Calculated properties

With B2GP-PLYP-D3(BJ)//ωB97X-D3(BJ), we obtain for the gas-phase dissociative ionization e⁻ + Ta(NtBu)(NH2)3 → Ta(NtBu)(NH2)2 + NH2⁺ + 2 e⁻ (remark: not checked against measurements) a thermochemical threshold energy at 0 K of 15.55 eV. With optB88-vdW on rev-vdW-DF2 geometries, we obtain for an ordered monolayer of the phosphonic acid C18H39O3P (R-PO(OH)2 → RPO3H* + H*, R = octadecyl, H* on a surface anion) on bare (111)-oriented Cu$_2$O surface (remark: not checked against measurements; a non-stoichiometric surface may be more stable; a small difference, which magnifies errors; at one density or more, not every molecule is bonded to the surface; at one density or more, protons moved, so the layer isn't quite the equation's product; at one density or more, includes a rearrangement of the surface) a reaction energy per added molecule (on going from 3.23 to 4.84 per nm², negative if favourable) of -3.9 eV. With r²SCAN+rVV10, we obtain for a vacuum-separated Hf$_{0.5}$Zr$_{0.5}$O$_2$ (001) slab containing 6 cation layers and constructed from the monoclinic structure (space group P21/c) (layered Hf/Zr ordering, 4 adsorbed H$_2$O per face, 27 Å² surface cell) (remark: not checked against measurements; some molecules are loosely bound and turn easily; sensitive to the arrangement of H) a mean bond length of O bound to 3 cations (at the face with the lower vacuum level) of 2.09 Å, a mean Bader charge of O bound to 3 cations (at the face with the lower vacuum level) of -1.30 e, a mean bond length of OH bound to 1 cation (at the face with the lower vacuum level) of 2.21 Å, a mean Bader charge of OH bound to 1 cation (at the face with the lower vacuum level) of -0.71 e, a mean bond length of OH bound to 2 cations (at the face with the lower vacuum level) of 2.13 Å and a mean Bader charge of OH bound to 2 cations (at the face with the lower vacuum level) of -0.68 e. With DFT-LDA, we obtain for 2D NbOBr$_2$ (monolayer, NbOI$_2$ prototype) (at +4% strain along the metal-oxygen chain axis with the other axis held, relaxed from a polar start) (remark: not checked against measurements) a lattice constant along the metal-oxygen chain axis of 3.966 Å, a lattice constant along the halogen-bridged axis of 6.903 Å, a thickness between its outer atomic planes of 4.12 Å, a metal dimerization (long minus short metal-metal distance across the halogen bridges) of 0.940 Å, an in-plane 2D polarization of 200 pC/m and an effective charge of a metal atom over its polar displacement of 9.1 e.